Compound & Space group & System & Functional & Remark & Result \\
\hline
C & Fd-3m & N on C's site next to a vacancy of C, in its lowest form at each charge & hybrid DFT (HSE06) & - & minimum principal component of the elastic dipole tensor, charge state -1, Fermi level at the valence band maximum (positive for expansion) -4.4 eV; P$_2$ (principal elastic dipole components ordered P$_1$ ≤ P$_2$ ≤ P$_3$, positive = expansive), q = -1, E$_F$ = E$_{VBM}$ -4.4 eV; largest principal value of the elastic dipole tensor in charge state -1 with the Fermi level at the VBM (positive for lattice expansion) 8.2 eV \\
B and Y co-doped wurtzite AlN (12.5% and 12.5% of cation sites, respectively) & - & unstressed, one Al$_{36}$B$_6$Y$_6$N$_{48}$ SQS, +P to −P along the lowest unconstrained path located, 48 f.u. switched & r²SCAN+rVV10 & - & cell volume per cation at the saddle point 22.30 Å^3; axial ratio c/a at the transition state 1.641; calculated E$_{gap}$ (at the transition state) 3.13 eV \\
O vacancy holding two H in amorphous In-Ga-Zn oxide (In:Ga:Zn = 2:1:1) & - & - & DFT (r2SCAN) & a learned potential made the glass; not checked against measurements & spread (1σ) over sites in the reaction energy per H of H$_2$ gas filling the vacancy, with charge 0 empty and 0 filled and the Fermi energy at the CBM 0.18 eV; spread (1σ) over sites in the reaction energy per H of H$_2$ gas filling the vacancy, with charge +2 empty and 0 filled and the Fermi energy at the CBM 0.27 eV \\
low-density non-crystalline InGaZnO$_4$ (mass density 5.24 g/cm³) & - & In atom (with a share of the trapped electrons; neighbours O at 2.06 and 2.15 Å; H at 1.89 Å; nearest metal In at 2.76 Å; 1.55 Å from the defect) at an O vacancy holding one H (charge -1; as H on metal; the missing O was bonded to 2 In and 2 Zn; nearest metals In at 1.5 Å, In at 2.1 Å, Zn at 2.5 Å, Zn at 2.6 Å and Ga at 3.9 Å) & LAK ΔSCF on r²SCAN geometries & not checked against measurements; a learned potential made the glass; metals trap two of the electrons, and in HSE06 such forms are almost never as stable as charge +1; without the cell's charged background, about 0.2 eV higher per unit of positive charge & In 3d chemical shift in binding energy, referenced to the average of all In sites in the defect-free film 0.33 eV \\
clean Ru(0001) & - & tetraisopropoxohafnium adsorbed on a full inhibitor layer of (dimethylamino)trimethylsilane (bound by SiMe3(NMe2) → SiC5H14N* + ½ H2; 1.9 per nm²), less one molecule per cell,, A = 1.57 nm² per cell & transition-state theory on optB88-vdW//r²SCAN+rVV10 & not checked against measurements; with estimated vibrations & Arrhenius parameter E$_a$ of molecular desorption at 250 °C 2.07 eV; 150 °C rate constant for desorption as the intact molecule, as log10(k/s⁻¹) -3.2; 250 °C rate constant for desorption as the intact molecule, as log10(k/s⁻¹) 1.6; 350 °C rate constant for desorption as the intact molecule, as log10(k/s⁻¹) 4.8 \\
the gas-phase protolysis SiCl(CH3)3 + HCOOH → SiCl(CH3)2(OCHO) + CH4 & - & - & ωB97M-V//ωB97X-D3(BJ) & - & Eckart transmission coefficient for the highest-energy transition state at 100 °C 2.6; Eckart transmission coefficient for the highest-energy transition state at 200 °C 1.8; Eckart transmission coefficient for the highest-energy transition state at 300 °C 1.4; Eckart transmission coefficient for the highest-energy transition state at 400 °C 1.3 \\
monoclinic HfO$_2$ & P2$_1$/c & Se incorporated on the O sublattice (SeO), O sublattice position coordinated by 4 Hf atoms, mean separation 2.20 Å, total spin magnetization 1 μB (charge state +5), 0 μB (charge state +4) & DFT (r2SCAN) & it has rearranged away from the named sites; one charge is never the lowest (negative U); an unsure charge correction; one charge would lose its carrier to a band; the host itself traps this carrier about as well; this method missed its lab check & (4+/5+) charge transition level above the VBM -0.50 eV; (4+/5+) charge transition level below the CBM 5.09 eV \\
a free-standing (101) film of 6 cation layers cut from rutile (P42/mnm) GeO2 & - & 2×1 cell, with 1 H2O taken up on each face per 46 Å² cell & r²SCAN+rVV10 & not checked against measurements & avg. bond length of surface O (CN = 2) 1.81 Å; average Bader charge on surface O atoms bonded to 2 cations -1.23 e; avg. bond length of surface O (CN = 3) 1.95 Å; average Bader charge on surface O atoms bonded to 3 cations -1.26 e; mean surface M–(μ_1-OH) distance 1.77 Å; mean Bader charge of surface μ_1-OH -0.59 e \\
reaction Mo(N(CH3)2)N* → Mo(N(CH3)2)* + N* on Mo/N-terminated β-Mo2N(001) & - & - & harmonic transition-state theory on optB88-vdW//rev-vdW-DF2 & the same calculation in rev-vdW-DF2 missed its lab check on barriers & log10(k$_f$/s⁻¹) at 200 °C 0.3; log10(k$_f$/s⁻¹) at 300 °C 2.5; log10(k$_f$/s⁻¹) at 400 °C 4.1; base-10 logarithm of the per-site reverse rate constant in s⁻¹ at 300 °C and unit coverages 6.3 \\
amorphous InGaZnO_x (In/Ga/Zn molar ratio 3/1/2) & - & Ga atom (bonded to 5 O; 2.38 Å from the defect) at an O vacancy (charge 0; the missing O was bonded to 2 In and 1 Ga; nearest metals In at 1.7 Å, In at 2.3 Å, Ga at 2.4 Å, Ga at 3.1 Å and Zn at 3.5 Å) & LAK on r²SCAN geometries & such values missed their lab check; a learned potential made the glass; it may ionize in a larger cell & NQCC C_Q for Ga-71 20.5 MHz \\
Sb(NMe2)3 adsorbed on bare Cu(111) & - & coverage 1.14 × 10¹⁴ cm⁻², molecular state & vdW-DF2 & the same calculation in r2SCAN+rVV10 missed its lab check & adsorption energy, defined as E(adsorbate/surface) − E(surface) − E(free adsorbate) -0.90 eV \\
AlH–N(CH$_3$)$_3$ bond cleavage in adsorbed AlH(N(CH$_3$)$_3$), leaving AlH* and N(CH$_3$)$_3$*, on the Al/Ir-terminated (110) surface of IrAl & - & - & optB88-vdW//rev-vdW-DF2 & the same calculation in rev-vdW-DF2 missed its lab check; a bond is so stretched that an adsorbate may be little more than its pieces; the saddle has no imaginary mode on a rigid slab & activation energy from the adsorbed reactant 0.71 eV \\
CH$_3$NH$_2$ adsorbate on W(110) & - & - & RPBE//rev-vdW-DF2 & the same calculation in rev-vdW-DF2 missed its lab check on binding energies & adsorption free energy in the harmonic approximation at 200 °C and 10 Pa 0.49 eV; adsorption free energy in the harmonic approximation at 300 °C and 10 Pa 0.74 eV; adsorption free energy in the harmonic approximation at 400 °C and 10 Pa 0.98 eV \\
hydroxylated (101) surface of α-cristobalite SiO$_2$, 4.9 OH nm⁻², all single silanols & - & reaction O-SiMe2(NMe2)* + H2O2 → O-SiMe2(OOH)* + HNMe2 (co-reactant's ligand exchange; following O-H* + SiMe2(NMe2)2 → O-SiMe2(NMe2)* + HNMe2; the grafted Si is bonded to one O of the surface), A = 1.63 nm² per surface cell & HSE06-D3(BJ)//r²SCAN+rVV10 & r2SCAN+rVV10 missed its lab check on barriers; a higher saddle may lie on the way; a lower path may exist & activation energy from the adsorbed state 1.02 eV; energy of the transition state above the separated reactants 0.29 eV; E$_a$,rev (from adsorbed products) 1.57 eV; overall barrier height, largest energy difference between any state and a later, higher one, counting desorption 1.02 eV \\
the gas-phase dissociative electron attachment e⁻ + SbF3 → SbF2 + F⁻ & - & - & CCSD(T)//ωB97X-D3(BJ) & not checked against measurements & E$_{th}$ (thermochemical, 0 K) 1.71 eV \\
IrO2 & P42/mnm & rutile-type structure, in tension along [100], other stresses relaxed & RPBE & not checked against measurements & engineering tensile strain at peak stress 27.5 % \\
gas-phase reaction WOCl4(OH2) → WOCl4 + H2O & - & - & r²SCAN-D4//PBE0-D3(BJ) & this method missed its lab check & bond dissociation enthalpy at 298 K 57.4 kJ mol⁻¹ \\
wurtzite GaN & P63mc & Cr on Ga's site, net spin 2 μB at charge +1 and 3 μB at charge 0 & r²SCAN + one-dimensional multiphonon theory with HSE06 coupling & such values missed their lab check badly, and real capture can be far faster & hole capture cross section by direct multiphonon emission at 300 K for the defect in charge state 0 1.5e-19 cm² \\
amorphous SiO2 on amorphous InGaZnO4 (model 2) & - & mean line of the regular Si atoms inside the amorphous SiO2 in a stack & PBEsol ΔSCF on HSE06 geometries & one small model of the interface & Si 2p binding energy relative to the valence band maximum of amorphous InGaZnO$_4$, calibrated to one measured peak 101.47 eV \\
gaseous MoCp2H2 & - & name: bis(cyclopentadienyl)dihydridomolybdenum & B2GP-PLYP-D3(BJ)//ωB97X-D3(BJ) & not checked against measurements & ionisation energy (vertical) 6.38 eV; adiabatic ionization energy 6.22 eV \\
P substituting for Sc at the Σ3 (112)[1-10] symmetric tilt grain boundary in L12 Al3Sc & - & 1.22 at/nm² of solute & DFT (r2SCAN) & - & minimum P–Sc separation 2.72 Å; minimum P–Al separation 2.72 Å; P solute Bader net charge -1.74 e; grain boundary expansion relative to the clean boundary, measured along the boundary normal 0.02 Å \\
dissociation of H from adsorbed SiH$_3$OC(CH$_3$)(CHC(CH$_3$)(O)), leaving SiH$_2$OC(CH$_3$)(CHC(CH$_3$)(O))* with H* also adsorbed, at Ir(111) & - & - & optB88-vdW//rev-vdW-DF2 & the same calculation in rev-vdW-DF2 missed its lab check; the barrier may be far too high, as the path may not begin at the reactant's lowest pose; it probably has a faster way to split; no saddle was found on the path; further bonds break past the saddle & apparent barrier along the proposed path, referenced to the gas-phase reactant -1.00 eV \\
gaseous TiF4(SMe2) & - & name: (dimethyl sulfide)tetrafluorotitanium & binary-encounter-Bethe (BEB) theory on Hartree-Fock orbitals with an ωB97M-V threshold & not checked against measurements; Hartree-Fock's electronic state may differ from DFT's & total electron ionization cross section at 12 eV 0.287 Å²; total electron ionization cross section at 15 eV 0.857 Å²; total electron ionization cross section at 20 eV 2.91 Å²; total electron ionization cross section at 30 eV 7.61 Å²; total electron ionization cross section at 50 eV 12.3 Å²; total electron ionization cross section at 70 eV 14.0 Å² \\
Sn at the Σ7 (321)[-111] symmetric tilt grain boundary in bcc Mo & - & most stable site, one solute atom per 0.93 nm² & DFT (r2SCAN) & - & shortest Sn-Mo distance from the solute 2.77 Å; Bader partial charge of the Sn impurity atom -0.18 e; site volume of the Sn solute from Voronoi tessellation 19.4 Å^3 \\
Co & Fm$\bar{3}$m & unsupported (110) film with a thickness of 0.73 nm, made, number of atomic layers N = 6 & DFT (PBEsol) & this method missed its lab check on elements' work functions & work function 4.49 eV \\
wurtzite ZnO & P6$_3$mc & N incorporated on the O sublattice (NO), charge 0, spin 1/2, about Cs symmetry, nucleus: O with 4 Zn at 1.96 to 1.98 Å, 3.27 Å from the atom with the most spin, mean of 2 alike & r²SCAN on HSE06 geometries & its structure isn't quite that of the measured centre & oxygen-17 quadrupole coupling constant (QCC) -0.29 MHz; net spin within the atom's Voronoi cell 0.004 electrons \\
reaction Ni(acac)2* → Ni(CH3C(O)CC(CH3)O)(acac)* + H* on Al/Ni-terminated NiAl(110) precovered with 1.8 acac per nm² & - & 1.64 nm² cell, acac: acetylacetonate & harmonic transition-state theory on r²SCAN+rVV10//rev-vdW-DF2 & the same calculation in rev-vdW-DF2 missed its lab check on clean surfaces' barriers; may be too fast, as any rise to the separated fragments isn't counted & log10(k$_f$/s⁻¹) at 200 °C 0.4; log10(k$_f$/s⁻¹) at 300 °C 2.6; log10(k$_f$/s⁻¹) at 400 °C 4.2; log₁₀ of the reaction probability per gas-surface collision at 300 °C, without blocking by the layer 0.0 \\
gaseous AlMe2(NH2) & - & name: amidodimethylaluminium & ωB97M-V without VV10//ωB97X-D3(BJ) & - & electric dipole moment 0.51 D \\
As vacancy near the Al$_2$O$_3$/cation-terminated In$_{0.5}$Ga$_{0.5}$As(001) interface & - & in In$_{0.5}$Ga$_{0.5}$As, 1.9 Å from Al$_2$O$_3$/In$_{0.5}$Ga$_{0.5}$As interface 2, lower cation-terminated In$_{0.5}$Ga$_{0.5}$As(001) face, site coordinated by 2 Ga and 2 In & hybrid DFT (HSE06) & one site in one model & net spin magnetic moment in charge state -1 0.00 μ_B; closest Ga···In approach across the vacancy at charge state -1 2.70 Å \\
zinc-blende InP & F-43m & interstitial Si, charge +2, no free-carrier scattering, 1e20 defects/cm³ & r²SCAN + T-matrix and Boltzmann transport & this method missed its lab check on dopants that give free carriers; the defect's scattering is probably a little low & drop in κ$_{lat}$ at T = 300 K 59 %; 300 K thermal resistivity rise due to defects 23 m K/kW \\
one indium atom on an unsupported, defect-free monolayer of 1H-MoSe$_2$ & - & at the saddle point for penetration through the sheet & r²SCAN+rVV10 & - & magnitude of z relative to the sheet midplane 1.15 Å; Bader partial charge of indium 0.81 e; Hirshfeld atomic spin moment, In 0.06 μ_B; M$_{tot}$ 1 μ_B; shortest In–Se interatomic distance 2.39 Å; shortest In–Mo interatomic distance 2.62 Å \\
amorphous AlN & - & reaction Al-N + HBr → Al-Br + H-N of one molecule with one Al-N bond, at one 1.84 Å bond picked for a low transition state and for a low product, with the attacked Al bonded to 4 N, and the leaving N to 3 Al at angles of 104° and 120° to the bond & r²SCAN+rVV10 & this method missed its lab check on reaction energies; a learned potential made the glass; other bonds change too; the search is unsure in glasses with a metal; the molecule falls apart with no barrier; the attacked bond doesn't fully break & free energy change of the reaction at 25 °C with every gaseous species at 1 bar -0.13 eV; free energy change of the reaction at 400 °C with every gaseous species at 1 bar 0.51 eV; free energy change of the reaction at 900 °C with every gaseous species at 1 bar 1.35 eV \\